DFT results

Task: estimate the DFT (LDA) result for Hf<sub>0.5</sub>Zr<sub>0.5</sub>O<sub>2</sub> doped with 12.5% V (cation-site basis) in the polar orthorhombic Pca2_1 phase, with 3.12% cation vacancies (cation-site basis) as charge compensation (zero stress, single Zr<sub>14</sub>Hf<sub>13</sub>V<sub>4</sub>O<sub>64</sub> SQS, single domain, axis 1 ∥ long axis, axis 3 ∥ P (fluorite reference)) (remark: not checked against measurements; uncertain, as one strain is very soft).
Answer: piezoelectric strain coefficient d<sub>33</sub> -3.1 pm/V, piezoelectric strain coefficient d<sub>31</sub> -10.9 pm/V, piezoelectric strain coefficient d<sub>32</sub> -6.6 pm/V, piezoelectric strain coefficient d<sub>15</sub> -8.9 pm/V and piezoelectric strain coefficient d<sub>24</sub> 0.7 pm/V

Task: estimate the HSE06 on r2SCAN geometries result for an O atom (bonded to 4 Zn; to 1 Ga and 2 Zn without the defect; 3.58 Å from the defect) at an O vacancy (charge 0; the missing O was bonded to 2 Ga and 1 Zn; nearest metals Ga at 2.3 Å, Zn at 2.7 Å, Ga at 3.1 Å, Ga at 3.2 Å and Zn at 3.5 Å) in amorphous InGaZnO4 (remark: such values missed their lab check; a learned potential made the glass; includes a lasting rearrangement of the glass).
Answer: ¹⁷O quadrupolar coupling constant C_Q 4.14 MHz

Task: estimate the DFT-HSE06 result for a Co atom occupying a C lattice site (Co<sub>C</sub>) in 4H-carborundum (4H polytype, Co displaced from the quasi-cubic C site into a vacancy-interstitial-like configuration, q = -1) (remark: from a small supercell, whose images affect the defect strongly).
Answer: length of each of the 2nd through 3rd shortest Co–Si contacts, counting neighbors of Co and of its unrelaxed position 2.09 Å, longitudinal force constant between Co and each of the 2nd to 3rd nearest Si atoms neighboring it or its starting site 12.8 eV/Å², d(Co–Si) for the 4th–5th nearest Si atoms among those neighbouring Co or its original site 2.41 Å, stretching constant k(Co–Si) for the 4th–5th nearest Si among atoms neighboring Co or its starting site 2.5 eV/Å², d(Co–Si) for the 6th closest Si atom among the neighbours of Co and of its initial site 2.43 Å and Co–Si stretching force constant for the 6th nearest Si among the neighbors of Co and of its initial site 1.9 eV/Å²

Task: estimate the HSE06 (partly with r2SCAN force constants) + T-matrix and Boltzmann transport result for a Bi atom occupying an As lattice site (Bi<sub>As</sub>) in zinc-blende gallium monoarsenide (neutral, defect concentration 1 × 10²⁰ cm⁻³) (remark: the same calculation in r2SCAN missed its lab check).
Answer: lattice thermal conductivity at 300 K with defect scattering from the mass difference only 27.8 W/(m·K) and κ<sub>L</sub> (300 K, defect IFC perturbation only) 39.7 W/(m·K)

Task: estimate the PBE0-D3(BJ) result for gaseous BMe3(NMe3).
Answer: central-atom-to-ligand B-C distance 1.620 Å, central-atom-to-ligand B-N distance 1.724 Å, IAO atomic charge at the B center 0.17 e and q<sub>Bader</sub>(B), central atom 1.95 e

Task: estimate the DFT-r2SCAN result for the C–F complex (C<sub>Si</sub>–F<sub>i</sub>) in diamond cubic elemental silicon (space group Fd-3m) (charge +1, C1 but nearly Cs symmetry, local vibrational mode: the 4th highest of 4).
Answer: vibrational frequency in the harmonic approximation 572 cm^-1 and ω<sub>harm</sub> (¹²C → ¹³C at the defect's C) 556 cm^-1

Task: estimate the r2SCAN with semicore states result for a Ga atom (bonded to 4 O at 1.83 to 1.88 Å) in a-Ga-Zn-O (cation ratio Ga:Zn = 5:1) (melt-quench model no. 2, without defects) (remark: such values missed their lab check; a learned potential made the glass).
Answer: C_Q(⁷¹Ga) 21.7 MHz

Q: What does LDA on r2SCAN+rVV10 geometries give for a free-standing (101) slab of polar orthorhombic (Pca21) ZrO<sub>2</sub> with 8 cation layers (polar c axis, coverage of 1 NH<sub>3</sub> per 37 Å² on each face) (remark: not checked against measurements)?
A: The energy of the parent bulk crystal relative to the bulk monoclinic (P21/c) phase is 40.1 meV per cation.

Task: estimate the ωB97M(2) with measured sublimation enthalpies and rev-vdW-DF2's formation energy of the solid result for the net ALD reaction TiCl<sub>4</sub>(g) + 4 SiH<sub>2</sub>I<sub>2</sub>(g) → TiSi<sub>2</sub>(s) + 8 HI(g) + 2 SiCl<sub>2</sub>(g) (remark: the same calculation in ωB97M-V missed its lab check).
Answer: ΔH(298 K) of reaction 7.20 eV

Q: What does HSE06 on r2SCAN+rVV10 geometries give for the 8-formula-unit CaTiO<sub>3</sub> perovskite supercell with 1 La substituted for Ca and 1 Ga for Ti (disorder modeled by one quasirandom supercell at zero stress) (remark: not checked against measurements)?
A: The E − 0.875 E(perovskite CaTiO<sub>3</sub>) − 0.125 E(perovskite LaGaO<sub>3</sub>) is 6.5 meV per formula unit.

Task: estimate the HSE06-D3//r2SCAN+rVV10 result for HCl adsorbed on AlN(10-10) carrying a single OH on every top-layer Al and a single H on every top-layer N (coverage 1.08 per nm², reacted: split into Cl (unbound) and H (on O), 1 Cl-H bond opened) (remark: not checked against measurements; the surface is metastable, as it has a lower form).
Answer: energy change on reactive adsorption of the gas-phase molecule (negative if exothermic) -0.84 eV

Task: estimate the r2SCAN + SOC + Boltzmann transport with a constant relaxation time result for Li<sub>4</sub>La<sub>3</sub>Ge<sub>4</sub> (space group Immm) (r2SCAN-relaxed structure, a < b < c) (remark: the same calculation in r2SCAN missed its lab check on Hall coefficients for a constant mean free path; so anisotropic that a polycrystal's value can lie far from the mean).
Answer: low-field Hall coefficient R<sub>0</sub> for H ∥ a at T = 295 K -2.28 ×10⁻¹⁰ m³/C, ordinary low-field Hall coefficient R<sub>H</sub> for B ∥ b at 295 K (negative for electrons) 8.09 ×10⁻¹⁰ m³/C, 295 K low-field ordinary Hall coefficient (B along c, electrons negative, holes positive) 16.0 ×10⁻¹⁰ m³/C and orientationally averaged weak-field ordinary Hall coefficient at 295 K 7.26 ×10⁻¹⁰ m³/C

Task: estimate the r2SCAN on HSE06 geometries result for C on O's site in HfZrO4 (space group Pc) (polar orthorhombic phase, Hf and Zr in alternate (001) planes, charge -1, spin 1/2, on the O site with 2 Hf and 2 Zr at a mean 2.19 Å, about C1 symmetry, nucleus: Zr with 6 O at 2.04 to 2.32 Å and 1 C at 2.19 Å, 2.19 Å from the atom with the most spin) (remark: this charge is never the stable one).
Answer: ⁹¹Zr quadrupole coupling constant C<sub>Q</sub> -18.9 MHz and Voronoi spin population of the atom 0.070 electrons

Task: estimate the optB88-vdW//rev-vdW-DF2 result for cyclo-C(CH<sub>2</sub>CH<sub>3</sub>)CH<sub>2</sub>CH<sub>2</sub>CH<sub>2</sub>CH adsorbed on Ir(111) (remark: the same calculation in rev-vdW-DF2 missed its lab check).
Answer: adsorbate binding energy (negative = attractive) -1.48 eV and E<sub>f</sub> (vs. CH<sub>4</sub>(g), H<sub>2</sub>(g)) 4.40 eV

Q: What does r2SCAN+rVV10//rev-vdW-DF2 give for the reaction Cu(acac)2(g) + 2 [AlI3]2(g) + 4 H2(g) → CuAl2(s) + 2 Al(acac)I2(g) + 8 HI(g) (acac: acetylacetonate) (remark: this method missed its lab check, putting depositions too far uphill)?
A: The electronic contribution to the reaction energy is 3.81 eV, the Gibbs free energy of reaction at 200 °C and 1 bar partial pressure of each gas is 1.43 eV, the Gibbs free energy of reaction at 300 °C and 1 bar partial pressure of each gas is 0.99 eV and the Gibbs free energy of reaction at 400 °C and 1 bar partial pressure of each gas is 0.56 eV.

Task: estimate the r2SCAN+rVV10 result for the reaction I(g) → I(surface) on NiAl(110) slab, initially bare, with I surface coverage of 1.1 atoms per square nanometre (0.92 nm² surface cell) (remark: this method missed its lab check).
Answer: mean energy of reaction for building up this coverage from zero -2.86 eV

Task: estimate the PBEsol + Boltzmann transport with electron-phonon scattering result for NbPd2 (space group Immm) (axes a < b < c) (remark: the same calculation in r2SCAN missed its lab check on Hall coefficients for a constant mean free path; so anisotropic that a polycrystal's value can lie far from the mean).
Answer: low-field Hall coefficient R<sub>0</sub> for H ∥ a at T = 295 K 0.958 ×10⁻¹⁰ m³/C, ordinary low-field Hall coefficient R<sub>H</sub> for B ∥ b at 295 K (negative for electrons) -0.364 ×10⁻¹⁰ m³/C, 295 K low-field ordinary Hall coefficient (B along c, electrons negative, holes positive) 1.15 ×10⁻¹⁰ m³/C, orientationally averaged weak-field ordinary Hall coefficient at 295 K 0.582 ×10⁻¹⁰ m³/C and phonon-limited μ<sub>H</sub> at 295 K (from directional averages) 5.3 cm²/Vs

Q: What does B2GP-PLYP-D3(BJ)//ωB97X-D3(BJ) give for the gas-phase ion-pair formation e⁻ + IrCp(SMe2) → IrCp⁻ + Me2S⁺ + e⁻ (remark: not checked against measurements; a ground state's spin is unsure)?
A: The thermochemical threshold E<sub>th</sub>(0 K) is 9.84 eV.

Task: estimate the ωB97M-V//ωB97X-D3(BJ) result for the gas-phase reaction Mo(N(CH3)2)4 + SiH3OH → Mo(N(CH3)2)3(OSiH3) + HN(CH3)2 (second reactant: a molecular model of a lone silanol, in its smallest model; surface modeled: silica).
Answer: Eckart transmission coefficient for the highest-energy transition state at 100 °C 1, Eckart transmission coefficient for the highest-energy transition state at 200 °C 1, Eckart transmission coefficient for the highest-energy transition state at 300 °C 1 and Eckart transmission coefficient for the highest-energy transition state at 400 °C 1

Task: estimate the r2SCAN+rVV10 result for a regular Si-Si bond site in the near-interface region of Si(001) with a nitrided SiO<sub>2</sub> dielectric (1.2 Å into the Si from interface 1, total charge 0, reaction: Si-Si + HCl → Si-Cl + H-Si) (remark: one path at one site in one model; a route with other bond changes is lower; more than one step, with one saddle converged; not checked against measurements).
Answer: activation barrier in the forward direction 1.55 eV and back-reaction barrier, E<sub>b</sub>,rev 1.59 eV

Q: What does HSE06-D3//r2SCAN+rVV10 give for EtOH adsorbed on Ge(100)-(2×1), with one H on each dimer atom (adsorbed as the whole molecule, 0.78 per square nanometre) (remark: not checked against measurements)?
A: The electronic adsorption energy ΔE<sub>ads</sub>, exothermic negative is -0.35 eV.

Q: What does PBEsol on rescaled r2SCAN geometries give for an isolated 2.98 nm thick (0001) slab of WC (tungsten monocarbide) (space group P-6m2) (21 atomic layers, symmetric W termination) (remark: this method missed its lab check on elements' work functions)?
A: The electron work function is 5.03 eV.

Task: estimate the DFT-r2SCAN result for an O atom (of a hydroxyl; neighbours In at 2.24 Å (which has 5 O), In at 2.26 Å (6 O), In at 2.32 Å (6 O); H at 0.984 Å; 0.98 Å from the defect) at interstitial H (charge -1; as a hydroxyl; nearest metals In at 2.3 Å, Zn at 2.5 Å, In at 2.6 Å, Zn at 2.8 Å and In at 2.9 Å) in amorphous 4:2:3 indium-gallium-zinc oxide (remark: such values missed their lab check; a learned potential made the glass; metals trap two of the electrons, and in HSE06 such forms are almost never as stable as charge +1; includes a lasting rearrangement of the glass).
Answer: ¹⁷O quadrupolar coupling constant C_Q -5.24 MHz and electric-field-gradient (EFG) asymmetry η 0.26

Task: estimate the scalar-relativistic LDA result for an isolated pair of neutral H and W atoms (lowest electronic state found, spin-unrestricted) (remark: unlike r2SCAN's).
Answer: N<sub>α</sub> − N<sub>β</sub> at R = 0.6 Å 3, N<sub>α</sub> − N<sub>β</sub> at R = 0.7 Å 3 and N<sub>α</sub> − N<sub>β</sub> at R = 0.8 Å 3

Q: What does ωB97M-V/SMD//B3LYP-D4 give for the aqueous cleavage of the Si-O bond of Si(OSiH3)F2-OSiH3 (a cluster model of SiO2) by OH⁻ (3 further explicit waters, etchant at 1 mol/L, associative path) (remark: this method missed its lab check)?
A: The overall free-energy barrier ΔG‡ (25 °C, largest climb from the reactants or any earlier minimum) is 65.6 kJ mol⁻¹ and the log10 of the pseudo-first-order Eyring rate constant per bond in s⁻¹ at 25 °C and 1 mol/L etchant is 1.3.

Q: What does harmonic transition-state theory on RPBE//rev-vdW-DF2 give for the reaction NH3* → NH2* + H* on Al/Sc-terminated Al3Sc(111)?
A: The log10(k<sub>1</sub>/s⁻¹), forward step, T = 200 °C is -1.1, the log10(k<sub>1</sub>/s⁻¹), forward step, T = 300 °C is 1.1, the log10(k<sub>1</sub>/s⁻¹), forward step, T = 400 °C is 2.7, the log10 of the backward rate constant in site⁻¹ s⁻¹ at 300 °C and unit coverages is -0.8 and the log10 of the reactive sticking probability at 300 °C is -8.9.

Task: estimate the DFT-r2SCAN result for an O atom (neighbours Zn at 2.03 Å (which has 4 O), Zn at 2.08 Å (4 O), In at 2.25 Å (5 O), In at 2.26 Å (6 O); 2.56 Å from the defect) at interstitial H (charge 0; as H on metal; nearest metals Zn at 1.7 Å, Zn at 2.0 Å, Zn at 2.5 Å, In at 2.6 Å and Zn at 3.0 Å) in amorphous 5:1:6 indium-gallium-zinc oxide (remark: a learned potential made the glass; the structure isn't a minimum in HSE06; this form is never the stable one in HSE06).
Answer: s-projected atomic spin population (PAW sphere) 0.003 electrons and l = 1 projected spin population in the atom's PAW augmentation sphere 0.068 electrons

Q: What does HSE06 on r2SCAN+rVV10 geometries give for a MoSe<sub>2</sub> monolayer on a polar single-layer CuBiP<sub>2</sub>Se<sub>6</sub> substrate (2×2-on-1×1 interface, polar layer strained to the common lattice, with both its dipole and its Cu side facing away from MoSe<sub>2</sub>) (remark: not checked against measurements)?
A: The E<sub>VBM</sub>(MoSe<sub>2</sub>) − E<sub>VBM</sub>(polar layer) is 0.656 eV, the E<sub>v</sub> of MoSe<sub>2</sub> (vacuum level below the polar layer set to zero) is -5.433 eV, the conduction band offset ΔE<sub>c</sub> (MoSe<sub>2</sub> minus polar layer) is 0.352 eV and the E<sub>C</sub> of MoSe<sub>2</sub> relative to E<sub>vac</sub> on the polar-layer side of the stack is -3.509 eV.

Q: What does PBEsol on r2SCAN geometries give for interstitial Ir in a-SiN:H with 20 at.% H (charge state +1, E<sub>F</sub> at midgap, averaged over the lowest-energy site of each cell) (remark: not checked against measurements; the glass is a bond-switching model; the glass settled further in some cells)?
A: The solution energy relative to bulk Ir is 1.90 eV and the solution energy relative to a free Ir atom is -6.48 eV.

Task: estimate the harmonic free energies on r2SCAN+rVV10//rev-vdW-DF2 result for an atomic Cl adlayer on Si-terminated HfSi(210) (b < c < a) (surface cell area 1.07 nm²) (remark: not checked against measurements; rough, and ignores reactions).
Answer: equilibrium adlayer density at 200 °C in 10 Pa Cl<sub>2</sub> 11.2 per nm²

Task: estimate the optB88-vdW//rev-vdW-DF2 result for CH<sub>2</sub>CCHCH adsorbed on Si-terminated PtSi(011) (axes b < a < c) (remark: the same calculation in rev-vdW-DF2 missed its lab check).
Answer: E<sub>f</sub> (vs. CH<sub>4</sub>(g), H<sub>2</sub>(g)) 3.75 eV

Q: What does RPBE//rev-vdW-DF2 give for Ti(C2H4)Cl3 adsorbed on Al-terminated γ-TiAl(110) (remark: the same calculation in rev-vdW-DF2 missed its lab check)?
A: The formation energy relative to Ti(s), CH<sub>4</sub>(g), HCl(g) and H<sub>2</sub>(g) is -2.25 eV.